(Zn, Ta)-codoped w-AlN with Zn on 8.33% and Ta on 4.17% of cation sites, stress-free, one quasi-random Al42Zn4Ta2N48 cell, lowest unconstrained path found for polarization reversal in 48 formula units; r2SCAN+rVV10; saddle-point volume per cation site: 21.69 Å^3; c/a at the transition state: 1.618; calculated band gap E_g (at the transition state): 2.9 eV
Hf0.5Zr0.5O2:Al (6.25 cat%) in the monoclinic P21/c phase with compensating V_O on 1.56% of sites, clamped to the polar phase's (001) plane at -3% biaxial strain, in its own lowest orientation, one quasi-random Hf15Zr15Al2O63 cell; r2SCAN+rVV10; V per cation: 33.06 Å^3; σ_in-plane, mean (+ tensile, − compressive): -12.7 GPa
monoclinic (P21/c) Hf0.5Zr0.5O2 with Ca on 3.12% of the cation sites and compensating vacancies on 1.56% of the O sites, clamped to the polar phase's (111) plane at 0% biaxial strain, in its own lowest orientation, one quasi-random Zr16Hf15CaO63 cell; r2SCAN+rVV10 (remark: the monoclinic phase is strongly distorted); V per cation: 35.29 Å^3; σ_in-plane, mean (+ tensile, − compressive): 2.8 GPa
wurtzite AlN with B on 20.8% of the cation sites, stress-free, one quasi-random Al38B10N48 cell, uniform polarization reversal through the layered hexagonal structure; r2SCAN+rVV10; saddle-point volume per cation site: 18.67 Å^3; c/a at the transition state: 1.447; calculated band gap E_g (at the transition state): 3.8 eV
polar orthorhombic (Pca21) HfO2 with Sc on 6.25% of the cation sites and compensating vacancies on 1.56% of the O sites, (111) film at -1% biaxial strain, one quasi-random Hf30Sc2O63 cell; r2SCAN+rVV10; V per cation: 32.76 Å^3; avg. polar displacement of anions vs. ideal fluorite lattice sites: 0.279 Å; σ_in-plane, mean (+ tensile, − compressive): -4.0 GPa
GaN (wurtzite), Sc content 33.3% of cation sites, (0001) film at -1% biaxial strain, one quasi-random Ga32Sc16N48 cell; r2SCAN+rVV10; V per cation: 24.23 Å^3; c/a: 1.606; mean internal coordinate u: 0.3818; σ_in-plane, mean (+ tensile, − compressive): -3.1 GPa
orthorhombic Pca2_1 ZrO2:Ca (3.12% of cation sites) with compensating vacancies on 1.56% and additional uncompensated vacancies on 3.12% of the O sites, stress-free, one quasi-random Zr31CaO61 cell; r2SCAN+rVV10; V per cation: 33.95 Å^3; avg. polar displacement of anions vs. ideal fluorite lattice sites: 0.277 Å
polar orthorhombic (Pca21) ZrO2 with Ge on 6.25% of the cation sites, clamped to the polar phase's (111) plane at 0% biaxial strain, in its own lowest orientation, one quasi-random Zr30Ge2O64 cell; r2SCAN+rVV10; V per cation: 33.78 Å^3; σ_in-plane, mean (+ tensile, − compressive): -0.6 GPa
antipolar Pbca-HfO2 with 6.25% of the host cations replaced by cadmium and 3.12% of the oxygen sites left vacant to compensate, stress-free, one quasi-random Hf30Cd2O62 cell; r2SCAN+rVV10; V per cation: 33.14 Å^3
antipolar orthorhombic (Pbca) Hf0.5Zr0.5O2 with Si on 6.25% of the cation sites, clamped to the polar phase's (001) plane at -3% biaxial strain, in its own lowest orientation, one quasi-random Hf15Zr15Si2O64 cell; r2SCAN+rVV10; V per cation: 32.68 Å^3; σ_in-plane, mean (+ tensile, − compressive): -1.8 GPa
antipolar Pbca ZrO2 with cation-site fractions of 12.5% Ta and 3.12% compensating vacancies, stress-free, one quasi-random Zr27Ta4O64 cell; r2SCAN+rVV10; V per cation: 33.22 Å^3
wurtzite-type GaN with scandium on 41.7% of the cation sites, filling adjoining basal planes sequentially, stress-free, Ga28Sc20N48 cell, uniform polarization reversal through the layered hexagonal structure; r2SCAN+rVV10; saddle-point volume per cation site: 23.91 Å^3; c/a at the transition state: 1.281; calculated band gap E_g (at the transition state): 2.2 eV
polar orthorhombic (Pca21) ZrO2 with Y on 6.25% of the cation sites and compensating vacancies on 1.56% of the O sites, (111) film at +1% biaxial strain, one quasi-random Zr30Y2O63 cell, uniform polarization reversal through the tetragonal structure; r2SCAN+rVV10; saddle-point volume per cation site: 34.50 Å^3; calculated band gap E_g (at the transition state): 4.0 eV
noncentrosymmetric orthorhombic Pca2₁ polymorph of Hf0.5Zr0.5O2, (001) film at +2% biaxial strain, one quasi-random Hf16Zr16O64 cell, uniform polarization reversal with oxygen crossing the cation planes, through Pbcm; r2SCAN+rVV10; saddle-point volume per cation site: 33.22 Å^3; calculated band gap E_g (at the transition state): 4.2 eV
(Ca, Si)-codoped w-Al0.67Sc0.33N with Ca on 2.08% and Si on 2.08% of cation sites, stress-free, one quasi-random Al30Sc16SiCaN48 cell; r2SCAN+rVV10; V per cation: 23.19 Å^3; c/a: 1.531; mean internal coordinate u: 0.3950
GaN (wurtzite), B content 4.17% of cation sites, (0001) film at -3% biaxial strain, one quasi-random Ga46B2N48 cell; r2SCAN+rVV10; V per cation: 21.07 Å^3; c/a: 1.705; mean internal coordinate u: 0.3689; σ_in-plane, mean (+ tensile, − compressive): -15.5 GPa
Pca2₁ HfO2 with 12.5% Te on the cation sites, stress-free, one quasi-random Hf28Te4O64 cell, uniform polarization reversal with the polar and spacer layers swapping roles; r2SCAN+rVV10; saddle-point volume per cation site: 36.90 Å^3; calculated band gap E_g (at the transition state): 3.6 eV
Er-doped tetragonal (P42/nmc) HfO2 with Er on 18.8% of cation sites and compensating vacancies on 4.69% of O sites, stress-free, one quasi-random Hf26Er6O61 cell; r2SCAN+rVV10 (remark: the tetragonal cell is distorted, and is tetragonal only on average; nearer to cubic than to tetragonal); V per cation: 33.45 Å^3
polar orthorhombic (Pca21) ZrO2 with Sr on 3.12% of the cation sites and compensating vacancies on 1.56% of the O sites, (111) film at -2% biaxial strain, one quasi-random Zr31SrO63 cell, uniform polarization reversal through the tetragonal structure; r2SCAN+rVV10; saddle-point volume per cation site: 33.67 Å^3; calculated band gap E_g (at the transition state): 4.0 eV
tetragonal (P42/nmc) Hf0.5Zr0.5O2 with Gd on 12.5% of the cation sites and compensating vacancies on 3.12% of the O sites, stress-free, one quasi-random Hf14Zr14Gd4O62 cell; r2SCAN+rVV10 (remark: the tetragonal cell is distorted, and is tetragonal only on average; nearer to cubic than to tetragonal); V per cation: 33.83 Å^3
Co-doped tetragonal (P42/nmc) HfO2 with Co on 9.38% of cation sites and compensating vacancies on 4.69% of O sites, stress-free, one quasi-random Hf29Co3O61 cell; r2SCAN+rVV10 (remark: the tetragonal cell is distorted, and is tetragonal only on average); V per cation: 32.68 Å^3; spin-only net moment per cell, calculation started from ferromagnetic alignment: 9 μ_B
AlN (wurtzite), In content 33.3% of cation sites, (0001) film at -1% biaxial strain, one quasi-random Al32In16N48 cell, lowest unconstrained path found for polarization reversal in 48 formula units; r2SCAN+rVV10; saddle-point volume per cation site: 24.03 Å^3; c/a at the transition state: 1.679; calculated band gap E_g (at the transition state): 2.1 eV
Be-doped wurtzite GaN with 12.5% cation substitution and compensating N vacancies on 4.17% of N sites, stress-free, one quasi-random Ga42Be6N46 cell, lowest unconstrained path found for polarization reversal in 48 formula units; r2SCAN+rVV10; saddle-point volume per cation site: 22.53 Å^3; c/a at the transition state: 1.645; calculated band gap E_g (at the transition state): 1.7 eV
Hf0.5Zr0.5O2 in the tetragonal P42/nmc phase with 12.5% lanthanum and 6.25% tungsten substitution on the cation sublattice, stress-free, one quasi-random Hf13Zr13La4W2O64 cell; r2SCAN+rVV10 (remark: the tetragonal cell is distorted, and is tetragonal only on average); V per cation: 35.46 Å^3